Calculated properties

Ti/Ta(110) (single adatom, 1.5% biaxial compression) was studied in transition-state theory on r2SCAN+rVV10 (remark: not checked against measurements; functionals disagree on its spin; only a scale, as the barrier is under 3 kT), where its single-path hopping rate in the most favourable direction at 400 °C equals 1.9e+11 s⁻¹.